r2SCAN+rVV10 gives a single Ta adatom on Au(111) with both in-plane lattice constants reduced by 1.5% (remark: the adatom is metastable, as it's lower once it enters or rearranges the surface) a distance to the nearest Au atom (at its lowest site) of 2.50 Å, a height above the clean surface's outermost atom (at its lowest site) of 1.68 Å, a Bader charge (at its lowest site) of 1.28 e and a magnitude of its Hirshfeld spin moment (at its lowest site) of 1.17 μB. r2SCAN+rVV10 predicts that the band of the O-H stretch of hydrogen-bonded OH bonded to Si (the lower in wavenumber of 2 such; one mode per cell) at the reacting site before the step O-H* + SiMe3(OEt) → O-SiMe2(OEt)* + CH4 on amorphous SiO2 with 4.1 OH per nm² (1.5 nm² cell) (remark: such values missed their lab check in r2SCAN+rVV10; one small patch, and a learned potential made the glass) has a harmonic wavenumber of 3443 cm-1 and a harmonic wavenumber with D in place of H of 2510 cm-1. r2SCAN on HSE06 geometries gives a Nb dopant on a Zr site paired with an Y dopant on a Zr site (Nb_Zr–Y_Zr) in baddeleyite (zirconium oxide) (charge +1, spin 1/2, about C1 symmetry, nucleus: O with 1 Nb at 1.89 Å, 1 Zr at 2.23 Å and 1 Y at 2.24 Å, 2.86 Å from the atom with the most spin) a quadrupole coupling eQVzz/h of ¹⁷O of -0.60 MHz and a net spin on the atom (in its Voronoi cell) of 0.034 electrons. HSE06 hybrid DFT predicts that a B dopant on an Al site paired with the N self-interstitial (B_Al–N_i) in aluminium nitride (AlN) (charge +1, spin 1, about Cs symmetry, nucleus: N with 1 B at 1.61 Å and 3 Al at 1.90 to 1.96 Å, 2.45 Å from the atom with the most spin, mean of 2 alike) (remark: the ground state is unsure) has a principal ¹⁴N hyperfine value (smallest in size) of 3.56 MHz, a principal ¹⁴N hyperfine value (middle in size) of 3.58 MHz, a principal ¹⁴N hyperfine value (largest in size) of 7.25 MHz and a core-polarization part of the isotropic ¹⁴N hyperfine coupling of -0.97 MHz. HSE06 on r2SCAN geometries gives a Ga atom (bonded to 5 O; to 6 O without the defect; 3.62 Å from the defect) at an O vacancy (charge +2; the missing O was bonded to 3 Ga; nearest metals Ga at 1.7 Å, Ga at 2.0 Å, Ga at 2.8 Å, Ga at 3.3 Å and Ga at 3.3 Å) in Ga2O3 in the amorphous phase (remark: such values missed their lab check; a learned potential made the glass; includes a lasting rearrangement of the glass) a quadrupole coupling C_Q of ⁷¹Ga of -34.7 MHz. ωB97M-V//ωB97X-D3(BJ) gives the gas-phase protolysis MoH2(EtCp)2 + CH3OH → MoH(CH3O)(EtCp)2 + H2 (remark: this method missed its lab check on transition metals' reaction enthalpies) a reaction enthalpy at 298 K of 7.7 kJ/mol, a Gibbs energy of reaction at 100 °C and 1 bar of 35.2 kJ/mol, a Gibbs energy of reaction at 200 °C and 1 bar of 41.9 kJ/mol, a Gibbs energy of reaction at 300 °C and 1 bar of 48.2 kJ/mol and a Gibbs energy of reaction at 400 °C and 1 bar of 54.2 kJ/mol. HSE06 hybrid DFT gives a Rh dopant on a Ge site (Rh_Ge) in rutile germanium oxide (space group P42/mnm) (charge +1, spin 1, about D2h symmetry, nucleus: O with 2 Ge at 1.90 to 1.91 Å and 1 Rh at 1.92 Å, 1.92 Å from the atom with the most spin, mean of 2 alike) a principal ¹⁷O hyperfine value (smallest in size) of 2.12 MHz, a principal ¹⁷O hyperfine value (middle in size) of 6.50 MHz, a principal ¹⁷O hyperfine value (largest in size) of -18.2 MHz and a core-polarization part of the isotropic ¹⁷O hyperfine coupling of 7.22 MHz. PBEsol on HSE06 geometries predicts that B on Ga's site next to F on N's site in wurtzite GaN (space group P63mc) (charge +1, spin 1/2, about C1 symmetry) (remark: this charge is never the stable one) has a net spin on all the B atoms of 0.01 electrons, a net spin on all the F atoms of 0.11 electrons, a net spin on all the Ga atoms of 0.48 electrons and a net spin on all the N atoms of 0.41 electrons. HSE06 hybrid DFT predicts that t-phase Hf0.5Zr0.5O2 (space group P42/nmc) with 3.12 cation% Ga and 3.12 cation% P (zero stress, one Hf15Zr15GaPO64 special quasirandom structure (SQS)) (remark: not checked against measurements; the tetragonal cell is distorted, and is tetragonal only on average) has a shortest edge of the pseudocubic cell of 5.062 Å, a middle edge of the pseudocubic cell of 5.074 Å and a longest edge of the pseudocubic cell of 5.197 Å. r2SCAN meta-GGA predicts that a Cu dopant on a Ti site (Cu_Ti) in anatase (titanium(IV) oxide) (net spin moment: 5 μB for charge +2, 4 μB for charge +1) (remark: the same atoms are lower as another defect) has a mass-weighted displacement ΔQ between the charge states (+2/+1) of 2.16 amu^½ Å and a largest displacement of an atom between the charge states (+2/+1) of 0.16 Å. RPBE//rev-vdW-DF2 predicts that atomic H adsorbed on Al-terminated RuAl(100) precovered with 1.9 dmbd per nm² (1.61 nm² cell, dmbd: 2,3-dimethylbutadiene) (remark: the same calculation in rev-vdW-DF2 missed its lab check on clean surfaces) has a formation energy (against H2(g)) of -0.12 eV. HSE06 on r2SCAN geometries gives a Ga atom (bonded to 4 O at 1.80 to 1.94 Å) in amorphous Ga-Zn oxide (Ga:Zn = 2:1) (defect-free, quenched sample 6) (remark: such values missed their lab check; a learned potential made the glass) a quadrupole coupling C_Q of ⁷¹Ga of 21.8 MHz.